{"compound": "TlRbS₅", "space_group": "Cm, monoclinic", "method": "DFT-LDA", "calculated min. direct gap [eV]": 1.352}
{"compound": "cubic TiS2", "space_group": "Fd-3m", "method": "HSE06 hybrid DFT", "calculated min. direct gap [eV]": 0.238}
{"compound": "AlGa₂In₂Sb₅", "space_group": "I4̄m2, tetragonal", "method": "HSE06 hybrid DFT", "calculated min. direct gap [eV]": 0.729}
{"compound": "Pt₂SrBaO₆", "space_group": "Amm2, orthorhombic", "method": "DD-r²SCANH", "calculated min. direct gap [eV]": 2.566}
{"compound": "Mg₂RbCsSb₂", "space_group": "P4mm, tetragonal", "method": "DD-r²SCANH", "calculated min. direct gap [eV]": 1.941}
{"compound": "Na2CdZnP2", "space_group": "P-6m2", "method": "MS2", "calculated min. direct gap [eV]": 0.536}
{"compound": "Sn₄SrSe₅", "space_group": "Immm, orthorhombic", "method": "HSE06 hybrid DFT", "calculated min. direct gap [eV]": 0.557}
{"compound": "Al₃GaN₃P", "space_group": "Amm2, orthorhombic", "system": "at 3 gigapascals", "method": "HSE12s", "calculated min. direct gap [eV]": 0.319}
{"compound": "Hf3PbO8", "space_group": "Immm", "system": "-3% biaxial strain in the (001) plane", "method": "TASK", "calculated min. direct gap [eV]": 2.971}
{"compound": "InGa2Sb3", "space_group": "I-4m2", "system": "at 2 GPa", "method": "HSE06 hybrid DFT", "calculated min. direct gap [eV]": 0.742}
{"compound": "Li2O", "space_group": "Fm-3m", "system": "+1.6% uniaxial strain along [110]", "method": "HSE06 hybrid DFT", "calculated min. direct gap [eV]": 7.011}
{"compound": "rhombohedral cesium germanium bromide", "system": "lattice parameters set to CsGeCl₃ values", "method": "r2SCAN meta-GGA", "calculated min. direct gap [eV]": 0.397}
{"compound": "CsGeSbI₆", "space_group": "P312, trigonal", "system": "at 3 gigapascals", "method": "MGGAC", "calculated min. direct gap [eV]": 2.654}
{"compound": "Fr2AgGaF6", "space_group": "Fm-3m", "system": "+1.5% biaxial strain in the (111) plane, other dimensions held", "method": "DFT (PBEsol)", "calculated min. direct gap [eV]": 2.522}
{"compound": "AlInZnTe₄", "space_group": "I4̄, tetragonal", "method": "HSE06 hybrid DFT", "calculated min. direct gap [eV]": 1.934}
{"compound": "GaIn₄PAs₄", "space_group": "Imm2, orthorhombic", "system": "[010] axis strained uniaxially by -1.6%", "method": "HSE06 hybrid DFT", "calculated min. direct gap [eV]": 0.601, "strain-induced change in total energy [meV/atom]": 1.973, "σ_uniaxial (tensile > 0) [GPa]": -1.483}
{"compound": "Na2ThP2", "space_group": "P-3m1", "method": "LDA (VWN)", "calculated min. direct gap [eV]": 1.552}
{"compound": "CoLuH₆", "space_group": "R3̄m, rhombohedral", "system": "+2.25% (0001) biaxial strain", "method": "WC", "calculated min. direct gap [eV]": 1.869}
{"compound": "Au₃K₂CsBr₆", "space_group": "C2/m, monoclinic", "method": "B1WC", "calculated min. direct gap [eV]": 4.533}
{"compound": "PbMgF₆", "space_group": "R3̄, rhombohedral", "method": "HSE06 hybrid DFT", "calculated min. direct gap [eV]": 5.488}
{"compound": "AlInN₂", "space_group": "R3̄m, rhombohedral", "system": "+0.8% (112̄0) biaxial strain", "lab value": "Al0.5In0.5N (alloy, wurtzite, P63mc): optical gap = 2.56 eV (film, sputtered on sapphire, degenerate n-type 10^20-10^21 cm-3, Burstein-Moss shifted)", "method": "DSH", "calculated min. direct gap [eV]": 3.412}
{"compound": "SnZn₂SiO₆", "space_group": "R3, rhombohedral", "method": "DD-r²SCANH+SOC", "calculated min. direct gap [eV]": 5.708}
{"compound": "4H-SiC", "space_group": "P63mc", "system": "at 5 GPa", "lab value": "SiC (3C, F-43m) at ambient pressure: smallest direct gap = 6.0 eV (298 K)", "method": "HSE12s", "calculated min. direct gap [eV]": 4.464}
{"compound": "CsRbK2Se2", "space_group": "P4mm", "method": "DD-RSH-CAM", "calculated min. direct gap [eV]": 3.893}